A C atom (bonded to 2 H, C and Al, and to Ni of the surface) of intact adsorbed AlEt3 on clean (010)-oriented NiSi surface (Pnma convention, b shorter than a and c) (at a coverage of 0.89/nm²) was studied in PBEsol ΔSCF on r2SCAN+rVV10 geometries (remark: not checked against measurements; the thin slab distorts; the surface is metastable, as it has a lower form; at best metastable, as a reacted form is lower), where its core-level C 1s binding-energy shift (relative to C bonded to 2 H, C and Al in gaseous AlEt3, after adding the adsorbate-free surface's work function) equals -0.93 eV.
Within r2SCAN-D4//ωB97X-D3(BJ), gaseous RhBr4 (name: rhodium tetrabromide) (remark: not checked against measurements; a ground state's spin is unsure) is found to have an adiabatic electron affinity of 4.21 eV and an anion vertical detachment energy of 4.33 eV.
SiF2(ads) on the mixed Si–Ti termination of C54-TiSi2(131) (unit cell edges a < b < c) was studied in detailed balance with unit sticking on r2SCAN+rVV10//rev-vdW-DF2 (remark: the same calculation in rev-vdW-DF2 missed its lab check on binding energies), where its log10 of the desorption rate constant in s⁻¹ (200 °C) equals -13.8, its log10 of the desorption rate constant in s⁻¹ (300 °C) equals -8.4 and its log10 of the desorption rate constant in s⁻¹ (400 °C) equals -4.7.
HCHO on clean RuAl(110) (1.00 intact molecules per nm²) was studied in rev-vdW-DF2 (remark: the same calculation in r2SCAN+rVV10 missed its lab check), where its adsorption energy (negative if bound) equals -1.73 eV.
the transition state for gas-phase addition of SiH2Cl2 to MoOF4 to form Mo(SiH2ClO)ClF4 (singlet PES) was studied in ωB97X-D3(BJ), where its Si-Cl distance (breaking bond) equals 2.40 Å, its Si-Cl Mayer bond order (breaking bond) equals 0.56, its Mo-Cl distance (forming bond) equals 2.46 Å, its Mo-Cl Mayer bond order (forming bond) equals 0.71, its Si-O distance (forming bond) equals 1.86 Å and its Si-O Mayer bond order (forming bond) equals 0.61.
Within PBE0-D3(BJ)/SMD//B3LYP-D4, the HF-aided breaking of the Si-Si bond by H2O under aqueous conditions in silicon modeled as the cluster Si(SiH3)F2-SiH3 (extra explicit waters: 3, etchant: 1 M, mechanism: associative) (remark: this method missed its lab check) is found to have a Gibbs energy barrier at 25 °C (largest rise from the reactants or any minimum reached first) of 95.4 kJ/mol and a log10 of the Eyring rate per bond in s⁻¹ (25 °C, 1 mol/L of etchant) of -3.9.
B on Si's site next to Te on Si's site in diamond cubic Si [Fd-3m] (in its lowest form at each charge) was studied in r2SCAN meta-GGA, where its relaxation volume (charge 0) equals -4.5 Å³, its slope of the formation energy with tensile biaxial strain in the (001) plane (charge 0) equals 34 meV/%, its slope of the formation energy with tensile strain under uniaxial stress along [110] (charge 0, minimum over orientations) equals 9 meV/% and its slope of the formation energy with tensile strain under uniaxial stress along [110] (charge 0, maximum over orientations) equals 23 meV/%.
Within detailed balance with unit sticking on optB88-vdW//rev-vdW-DF2, HMe-amd adsorbed on Al/Sc-terminated Al3Sc(111) (HMe-amd: N,N'-dimethylacetamidine) (remark: the same calculation in rev-vdW-DF2 missed its lab check on binding energies) is found to have a log10 of the desorption rate constant in s⁻¹ (200 °C) of 0.9, a log10 of the desorption rate constant in s⁻¹ (300 °C) of 4.2 and a log10 of the desorption rate constant in s⁻¹ (400 °C) of 6.4.
Within r2SCAN with HSE06 band edges, a substitutional iridium impurity at the aluminum site in aluminum nitride (AlN) (at the chemical-potential limit giving the lowest formation energy, Δμ(Ir) = 0 eV, Δμ(Al) = -2.23 eV (elemental references)) (remark: an unsure finite-size correction; not checked against measurements) is found to have a formation energy with Fermi level at valence band top (charge +3) of 1.77 eV, a formation energy with Fermi level at valence band top (charge -3) of 18.36 eV and a formation energy with Fermi level at valence band top (charge -4) of 23.91 eV.
Interstitial Si in rutile TiO2 [P42/mnm] (with the pure elements as reservoirs) was studied in HSE06 hybrid DFT (remark: a lower state may be missing; not checked against measurements), where its formation energy with Fermi level in mid gap equals -6.44 eV, its most stable charge with Fermi level in mid gap equals 4 e and its formation energy with Fermi level at valence band top (charge +4) equals -13.26 eV.
The reaction N-H* + Ti(NMe2)4 → N-Ti(NMe2)3* + HNMe2 (Ti(NMe2)4 = tetrakis(dimethylamido)titanium) at a full inhibitor layer of acetylacetone (enol) (bound by Hacac + NH2* → C5H7O2* + NH3; 3.4 per nm²) on amorphous Si3N4 with 4.3 NH2 and 4.3 NH per nm² (1.16 nm² cell, gas at 10 Pa) was studied in transition-state theory on HSE06-D3(BJ)//r2SCAN+rVV10 (remark: not checked against measurements; from a constrained structure, not a true saddle; its edge-sharing tetrahedra may be unusually reactive; one patch of a glass that a learned potential made; the final products' energy is unknown; the slab has a lower form; with estimated vibrations), where its log10 of the net rate per site in s⁻¹, ignoring competing reactions (150 °C) equals -84.0, its log10 of the net rate per site in s⁻¹, ignoring competing reactions (250 °C) equals -68.7 and its log10 of the net rate per site in s⁻¹, ignoring competing reactions (350 °C) equals -58.3.
Within r2SCAN ΔSCF on r2SCAN+rVV10 geometries, a surface W atom (bonded to 10 W, and to O and Cl of the adsorbate; 0.1 Å above the adsorbate-free surface's top heavy atom) beside the adsorbed product of the step MoO2Cl* → MoO2* + Cl* (earlier: MoO2Cl2 dissociates at its bond to Cl) on clean (110) surface of tungsten (at a coverage of 0.88/nm²) (remark: its lab check passed, but had no case like this; the product may have lower forms) is found to have a core-level W 4f7/2 binding energy (from the Fermi level, calibrated to one measured line) of 31.65 eV, a core-level W 4f7/2 binding-energy shift (relative to the substrate's own line) of 0.26 eV, an initial-state part of the W 4f7/2 shift (relative to the substrate's own line) of 0.40 eV and a final-state (screening) part of the W 4f7/2 shift (relative to the substrate's own line) of -0.14 eV.
gaseous Zr(OH)⁻ (triplet, anion of: hydroxozirconium) was studied in ωB97X-D3(BJ), where its Hirshfeld charge on the Zr atom equals -0.67 e, its Hirshfeld charge on the hydroxo ligand equals -0.33 e, its Hirshfeld spin population on the Zr atom equals 1.97 and its Hirshfeld spin population on the hydroxo ligand equals 0.03.
Within ωB97M-V//ωB97X-D3(BJ), the gas-phase dissociation WO2(NMe2) → WO2 + NMe2 (remark: not checked against measurements; spin-contaminated) is found to have a bond dissociation energy at 0 K of 4.31 eV.
a single Cu adatom on a 1-ML pseudomorphic Cu film on Mo(110) was studied in r2SCAN+rVV10 (remark: not checked against measurements; it's partly embedded in the top layer; the added element's arrangement is assumed), where its hopping diffusion barrier in the easiest direction equals 0.451 eV and its barrier for exchange with a surface atom equals 0.117 eV.
the gas-phase dissociation ZnEt(NEt2) → ZnEt + NEt2 was studied in r2SCAN-D4//ωB97X-D3(BJ) (remark: not checked against measurements), where its bond dissociation energy at 0 K equals 2.82 eV.
An O atom (neighbours Zn at 1.88 Å (which has 4 O), Zn at 1.91 Å (4 O), In at 2.07 Å (5 O); 3.73 Å from the defect) at an O vacancy (charge 0; the missing O was bonded to 3 In; nearest metals In at 2.0 Å, Zn at 2.2 Å, In at 2.4 Å, In at 2.5 Å and In at 2.9 Å) in amorphous In-Ga-Zn-O (In:Ga:Zn = 5:1:3) (broadened by 1 eV, energy scale aligned to the experimental peak of ZnO) was studied in LAK with a full core hole on r2SCAN geometries (remark: not checked against measurements; a learned potential made the glass; the structure isn't a minimum in HSE06; it may ionize in a larger cell), where its peak cross-section of the O K-edge absorption (1st of 3 peaks) equals 0.97 Mb, its peak cross-section of the O K-edge absorption (2nd of 3 peaks) equals 0.58 Mb and its peak cross-section of the O K-edge absorption (3rd of 3 peaks) equals 0.35 Mb.
CH3CH2CH2C(ads) → CH3CH2CHC(ads) + H(ads) on IrAl(110) with mixed Al/Ir termination was studied in optB88-vdW//rev-vdW-DF2 (remark: not checked against measurements), where its reaction energy (each species adsorbed separately) equals -0.14 eV.
the bond scission of adsorbed AlH(CH3)I that gives AlHI* and CH3* on the Al-terminated (110) surface of Al3Ti was studied in rev-vdW-DF2, where its Al-C distance in the transition state (breaking bond) equals 2.78 Å, its magnitude of the transition state's imaginary frequency (rigid slab) equals 22 cm-1, its net Bader charge on the adsorbate in the transition state equals -1.39 e and its zero-point correction to the forward barrier equals 0.00 eV.
the gas-phase ion-pair formation e⁻ + GeMe2Cl2 → GeMe2Cl⁺ + Cl⁻ + e⁻ was studied in PBE0-D3(BJ)//ωB97X-D3(BJ) (remark: not checked against measurements), where its thermochemical threshold energy at 0 K equals 7.63 eV.
Within DD-PBE0 on r2SCAN geometries, an extra In atom in borosilicate glass with four B to 15 Si (charge +1, Fermi level at mid-gap, mean over cells' lowest sites) (remark: not checked against measurements; the glass is a bond-switching model) is found to have a solution energy (against a free In atom) of -2.29 eV.
Within r2SCAN-D4/SMD//B3LYP-D4, the aqueous oxidation of the Si-Si bond of SiH2(OH)-SiH2PH2 (a cluster model of phosphorus-doped silicon) by HO2⁻ (3 additional explicit water molecules, 1 M etchant, stepwise oxidation) (remark: this method missed its lab check) is found to have a Gibbs energy of the reactant complex relative to the separated reactants (25 °C) of -18.8 kJ/mol, a Gibbs energy of the first transition state relative to the separated reactants (Si-O forms, 25 °C) of 18.1 kJ/mol, a Gibbs energy of the intermediate relative to the separated reactants (adduct, 25 °C) of -4.1 kJ/mol, a Gibbs energy of the second transition state relative to the separated reactants (Si-O forms, Si-Si breaks, O-O breaks and H transfer, 25 °C) of -19.8 kJ/mol and a Gibbs energy of the product complex relative to the separated reactants (25 °C) of -536.0 kJ/mol.
Within r2SCAN-D4//ωB97X-D3(BJ), the gas-phase ion-pair formation e⁻ + MoOCl4 → MoCl4⁺ + O⁻ + e⁻ (remark: not checked against measurements) is found to have a thermochemical threshold energy at 0 K of 12.10 eV.
Within HSE06 (partly with r2SCAN force constants) + T-matrix and Boltzmann transport, interstitial oxygen in boron nitride (BN) [F-43m, no. 216] (q = -2, defect density 1×10²⁰ cm⁻³, RTA at 300 K, without phonon-carrier scattering) (remark: the same calculation in r2SCAN missed its lab check on dopants that give free carriers; the defect's scattering is probably a little low) is found to have a phonon frequency (below which 50% of the heat is carried) of 4.9 THz and a phonon mean free path (below which 50% of the heat is carried) of 1000 nm.
O on As's site next to a vacancy of Ga in zinc-blende GaAs [F-43m] (charge -1, spin 1/2, about Cs symmetry, nucleus: As with 4 Ga at 2.45 to 2.47 Å, 4.16 Å from the atom with the most spin, mean of 2 alike, the lower in isotropic coupling's size of 2 such) was studied in DD-PBE0 on HSE06 geometries (remark: the isotropic part lacks core polarization), where its isotropic ⁷⁵As hyperfine coupling a equals 5.85 MHz and its axial ⁷⁵As hyperfine coupling b (A∥ = a + 2b) equals 8.55 MHz.
the aqueous oxidation of the Ge-H bond of GeH(GeH3)2-H (a cluster model of germanium) by H2O2 (no further explicit waters, etchant at 1 mol/L, one-step oxidation) was studied in r2SCAN-D4/SMD//B3LYP-D4 (remark: this method missed its lab check; the change with temperature is unreliable; a closed shell was kept, though an open one is lower; B3LYP-D4 and ωB97M-V disagree, so the saddle may be misplaced; ωB97M-V's barriers for Ge and SiGe are far above those from measured etch rates), where its log10 of the Eyring rate per bond in s⁻¹ (80 °C, 1 mol/L of etchant) equals -0.7.
Within r2SCAN meta-GGA, an O atom (bonded to 1 In and 2 Ga; 3.76 Å from the defect) at interstitial H (charge -1; as a hydroxyl; nearest metals Zn at 2.4 Å, Zn at 2.4 Å, Ga at 2.6 Å, In at 2.9 Å and In at 3.5 Å) in low-density a-InGaZnO4 (ρ = 5.24 g/cm³) (remark: not checked against measurements; a learned potential made the glass; it may ionize in a larger cell; metals trap two of the electrons, and in HSE06 such forms are almost never as stable as charge +1; without the cell's charged background, about 0.2 eV higher per unit of positive charge; with the core hole its sign may differ) is found to have an initial-state O 1s binding-energy shift (relative to its element's mean in the defect-free film) of 0.23 eV and an initial-state O 1s binding-energy shift (relative to the same atom without the defect) of -0.01 eV.
Within ωB97X-D3(BJ), gaseous PO(OMe)2 (name: dimethoxooxophosphorus) is found to have a shortest P-O distance (center to ligand) of 1.477 Å, a longest P-O distance (center to ligand) of 1.599 Å, a smallest O-P-O angle of 98 degrees and a largest O-P-O angle of 117 degrees.
An O atom (bonded to 3 In; 2.92 Å from the defect) at an O vacancy (charge +2; the missing O was bonded to 2 In, 1 Ga and 1 Zn; nearest metals Zn at 2.5 Å, In at 2.8 Å, Ga at 2.8 Å, In at 3.3 Å and In at 3.5 Å) in amorphous In-Ga-Zn-O (In:Ga:Zn = 3:2:1) was studied in LAK on r2SCAN geometries (remark: such values missed their lab check; a learned potential made the glass; includes a lasting rearrangement of the glass), where its quadrupole coupling C_Q of ¹⁷O equals 4.65 MHz.
NH3* dissociation to NH2* + H* on NH/Ir(111) with 5.8 NH species/nm² (1.03 nm² of surface per periodic cell) was studied in rev-vdW-DF2 (remark: not checked against measurements), where its reaction energy (each species adsorbed separately) equals 0.32 eV.
Within transition-state theory on r2SCAN+rVV10 (no better than guessing on published processes), the initial uptake of tricarbonyl(trimethylenemethane)ruthenium after the inhibitor bis(dimethylamino)dimethylsilane (100 Pa; a layer with a one-molecule gap in each cell wherever it stays, which leaves SiOCH with none) on bare Pt(111) versus methylated amorphous SiO2 (a model of SiOCH), with 2.8 Si-CH3 and 1.4 OH per nm² (precursor at 10 Pa) (remark: this method missed its lab check on sticking probabilities; first steps on ideal surfaces, not a film's selectivity; one patch of a glass that a learned potential made; the slab may have a lower form; this approach missed its lab check on selectivity; uptake on Pt(111) may be too high; uptake on SiOCH may be too low) is found to have a log10 of the uptake rate on Pt(111) over that on SiOCH (150 °C) of 11.0.
Within HSE06 hybrid DFT, a missing oxygen atom in θ-alumina [C2/m, no. 12] (charge +1, spin 1/2, on the O site with 3 Al at a mean 1.83 Å, about Cs symmetry, nucleus: O with 3 Al at 1.74 to 1.89 Å, 1.74 Å from the atom with the most spin, mean of 2 alike) (remark: this charge is never the stable one) is found to have a net p spin on the atom (in its PAW sphere) of 0.027 electrons.